DFT results

isolated K⁰–Ag⁰ atom pair, lowest-energy state found, with respect to the isolated atoms by scalar-relativistic ωB97M-V (remark: not checked against measurements) => interaction energy at a separation of 2 Å 1.563 eV, interaction energy at a separation of 2.2 Å 0.026 eV, interaction energy at a separation of 2.4 Å -0.810 eV
hcp Ti, Ti-vacancy-assisted migration of Ti-site Al, path: the lowest for long-range travel within one plane by r²SCAN (remark: a rival form or path lies close; the same calculation in PBEsol missed its lab check) => activation volume for migration (positive when the barrier increases with pressure) 1.2 Å³, slope of migration energy vs. tensile biaxial strain in the (001) plane -52 meV/%, min. dE_m/dε over orientations (uniaxial stress ∥ [100], tensile ε > 0) -64 meV/%, largest (most positive) strain coefficient of the migration energy among orientations, under uniaxial tension along [100] 79 meV/%
underdense amorphous InGaZnO4 of density 4.75 g/cm³, O atom (bonded to 1 In and 2 Ga at 1.82 to 2.10 Å) (the lower in coupling of 2 such), melt-quench model no. 4, without defects by r²SCAN (remark: such values missed their lab check; a learned potential made the glass) => ¹⁷O QCC (C_Q) 3.94 MHz, EFG tensor asymmetry 0.55
amorphous mixed oxide of indium, gallium and zinc in the atomic proportions 1:1:2, Zn atom (neighbours O at 1.87, 1.88 and 1.91 Å; nearest metal Zn at 2.89 Å; 2.07 Å from the defect) at an O vacancy (charge +1; the missing O was bonded to 1 Ga and 2 Zn; nearest metals Ga at 1.9 Å, Zn at 2.1 Å, Zn at 2.5 Å, Zn at 3.2 Å and Ga at 3.3 Å) by r²SCAN (remark: a learned potential made the glass; this form is never the stable one in HSE06) => s-projected atomic spin population (PAW sphere) 0.006 electrons, p component of the local spin magnetization in the PAW sphere 0.015 electrons, d spin density integrated over the atom's PAW sphere 0.010 electrons